[r2SCAN] Zn3Hg2S4Te (Imm2), biaxial ε_∥ = -1.6%, (001) plane: cell length a = 3.965 Å, length of lattice vector b = 4.003 Å, unit-cell parameter c = 29.47 Å, ρ_calc = 6.058 g cm⁻³, average nearest-neighbor distance = 2.419 Å, d_min(Te–first shell) = 2.585 Å
[optB88-vdW] ZrV2SiC4 (P3m1): electronic density of states near the Fermi level (within about 0.2 eV) = 0.708 states/eV per atom
[r2SCAN] In2Ga3Al3As8 (P3m1), P3m1 order with 0% unlike pairs: E_form = -0.48 eV atom⁻¹
[HSE06] CoPdSi (P4/nmm): electronic density of states near the Fermi level (within about 0.2 eV) = 0.302 states/eV per atom